DFT results

crystal  space group  system  theory  result
tantalum niobium nitride (TaNb2N3)  Amm2  -  r2SCAN meta-GGA  a-axis lattice constant 2.881 Å; cell length b 2.949 Å; lattice parameter c 15.32 Å; density 10.43 g/cc; average nearest-neighbour interatomic distance 2.222 Å; Ta–neighbour distance averaged over the 6 closest atoms 2.220 Å
beta-indium monoselenide  -  As-for-Se substitution, 1 in every 16 substituted  r²SCAN+D3(BJ)  a-axis lattice constant 4.050 Å; lattice parameter c 16.66 Å; average nearest-neighbor distance at the 3-coordinate dopant site 2.582 Å; ΔV_atom/V_atom -0.352 %
W2Mo2Ge3Si5  Amm2  -  r2SCAN meta-GGA  a-axis lattice constant 9.195 Å; cell length b 4.605 Å; lattice parameter c 7.953 Å
YVO4  I41/amd  Ti substituting for V, 1 in 6  DFT (PBEsol)  a-axis lattice constant 7.111 Å; lattice parameter c 6.279 Å; average nearest-neighbor distance at the 4-coordinate dopant site 1.802 Å; ΔV_atom/V_atom 1.083 %